Calculated properties

Task: estimate the r²SCAN result for Ti4C2As in Cmcm.
Answer: colour CIELAB (L*) 73, colour CIELAB (a*) 0.00, colour CIELAB (b*) -1 and colour CIELAB (C*) 1

Task: estimate the r2SCAN+rVV10 result for C18H14Cl2N2Pd in C2/c, No. 15.
Answer: electron mass (at 8° from c) 3.7 m_e, electron mass (along b) 4.3 m_e and electron mass (at 8° from the normal to the bc plane) 8.6 m_e

Q: What does r²SCAN give for SrNiIn5 intermetallic in P4/mmm, No. 123 (remark: metallic, and in good metals electrons carry most of the heat)?
A: The bulk over shear modulus is 1.91, the longitudinal sound speed is 3.55 km/s, the transverse sound speed is 1.97 km/s, the mean sound speed is 2.19 km/s, the Debye temperature is 227 K and the minimum lattice thermal conductivity is 0.50 W/(m K).

Q: What does r²SCAN give for Mn5FeRh6 intermetallic in Immm, No. 71?
A: The electrons per atom (filled shells, Mn 3d) is 5.5, the band centre from the Fermi level (filled shells, Mn 3d) is -2.79 eV, the electrons per atom (filled shells, Fe 3d) is 6.4, the band centre from the Fermi level (filled shells, Fe 3d) is -3.89 eV, the electrons per atom (filled shells, Rh 4d) is 8.5 and the band centre from the Fermi level (filled shells, Rh 4d) is -2.68 eV.

Task: estimate the r2SCAN+U result for cesium barium plutonium chloride (CsBaPuCl6) in P-31c, No. 163.
Answer: energy above hull 52 meV/atom and density 3.27 g/cm³

Q: What does r2SCAN+rVV10 give for Ba2Cu2NpSe5 in C2/m?
A: The net moment is 0.00 μB per atom.

Task: estimate the HSE result for sodium manganese chloride (Na2MnCl4) in Cmmm, No. 65.
Answer: sizes of the largest moments within atomic spheres (Mn) 4.51 μB

Q: What does r²SCAN give for HfCoIrAl in F-43m?
A: The states at Fermi level with spin-orbit coupling is 0.26 per eV per atom and the cohesive energy with spin-orbit coupling is 6.02 eV/atom.

Task: estimate the r²SCAN result for Sc2CSb in P63/mmc, No. 194.
Answer: interband ε2 (0.5 eV) 26, interband ε2 (0.75 eV) 27, interband ε2 (1 eV) 35, interband ε2 (1.25 eV) 20, interband ε2 (1.5 eV) 15 and interband ε2 (2 eV) 13

Q: What does r2SCAN+U give for BaMo3(BO3)4 in C2, No. 5?
A: The Neel temperature is 39 K, the mean field temperature is 81 K, the Curie Weiss temperature is -46 K, the magnon bandwidth is 19 meV, the fastest magnon speed is 5.8 km/s and the slowest magnon speed is 2.5 km/s.

Task: estimate the HSE result for OsPS in P21/c, No. 14.
Answer: calculated least direct gap 2.05 eV, calculated band gap with spin-orbit coupling 1.56 eV and calculated least direct gap with spin-orbit coupling 1.97 eV

Q: What does r²SCAN give for Sc4AgAl intermetallic in C2/m, No. 12?
A: The resistivity times mean free path along worst axis is 28.0 ×10⁻¹⁶ Ω m² and the spin polarisation of current is 5 %.

Q: What does r2SCAN+rVV10 give for thallium manganese neptunium telluride (TlMnNpTe3) in P21/m, No. 11?
A: The energy above hull is 18 meV/atom, the cohesive energy is 3.89 eV/atom, the density is 7.05 g/cm³ and the formation energy with spin-orbit coupling is -0.789 eV/atom.

Q: What does r²SCAN give for LaCuAl intermetallic in P-62m, No. 189?
A: The absorption of a small sphere in water (400 to 700 nm) is 16 μm²/μm³ and the absorption of a small sphere in water (700 to 1350 nm) is 4.3 μm²/μm³.

Q: What does r²SCAN give for Ti3PdAl4 in P4/mmm?
A: The plasma frequency is 3.93 eV, the rms Fermi velocity is 3.92 ×10⁵ m/s, the resistivity times mean free path is 13.2 ×10⁻¹⁶ Ω m², the lowest plasma frequency is 3.70 eV, the highest plasma frequency is 4.04 eV and the resistivity times mean free path along best axis is 12.0 ×10⁻¹⁶ Ω m².

Task: estimate the r2SCAN+rVV10 result for sodium terbium plutonium telluride (Na2TbPuTe4) in P2/m, No. 10.
Answer: hole mass (at 2° from a) 0.28 m_e, hole mass (along b) 0.84 m_e and hole mass (at 2° from the normal to the ab plane) 2.4 m_e